First-principles data

compound; symmetry; system; theory; remark; isotropic component of the ⁹¹Zr hyperfine tensor [MHz]
monoclinic ZrO2; P21/c; Al on Zr's site next to Ta on Zr's site, charge -1, spin 1/2, about C1 symmetry, nucleus: Zr with 7 O at 2.04 to 2.28 Å, 3.4 Å from the atom with the most spin; PBEsol on HSE06 geometries; "hardly checked against measurements for such a metal; the isotropic part is numerically unsure by about 3 MHz; the isotropic part lacks core polarization"; -12.4